Simulation summary

compound & symmetry & theory & remark & result \\
\hline
monoclinic ZrGeSi$_4$N$_8$ & Pm, #6 & GFN1-xTB (tight binding) & doubtful & effective mass of electrons 3.62 m_0 \\
tetragonal TiZrHf$_2$O$_8$ & I$\bar{4}$2m, #121 & PBEsol & - & cell volume per atom 10.7 Å³ per atom \\